| crystal | space group | system | method | result |
|---|---|---|---|---|
| CoAg | - | (11-20) film, about 8 Å thick ({110} on the underlying cubic axes) | GGA-PBE | length of lattice vector a 4.704 Å; unit-cell parameter b 4.830 Å; average nearest-neighbour interatomic distance 2.507 Å; thickness t measured between outermost atomic centres 7.124 Å |
| Co3Pt3Ni2 | R3m | - | GGA-PBE | length of lattice vector a 2.667 Å; unit-cell edge length c 50.95 Å |